Computed values

1. Ru(CO)5* on O-precovered Ru(0001), 10.1 O nm⁻², slab area 1.59 × 10⁻¹⁴ cm² per cell: rev-vdW-DF2 (remark: an adsorbed state may be short-lived) minimum Ru-Ru bond length between adsorbate and surface 2.67 Å, d(C_ads–Ru_surf), shortest 1.92 Å, maximum Ru-C bond length within the adsorbate 2.48 Å, maximum C-O bond length within the adsorbate 1.17 Å